Sc₃Ta₅V₁₆ (P4̄3m, #215), non-spin-polarized | r2SCAN | theoretical density 8.27 g/cc | cohesion energy 5.19 eV/atom | Fermi-level density of states 2.118 per eV per atom
Cu₃Zr₄ (R3̄m, #166) | r2SCAN | theoretical density 7.24 g/cc | ΔE vs. competing phases 117 meV per atom | cohesion energy 4.95 eV/atom | Fermi-level density of states 0.91 per eV per atom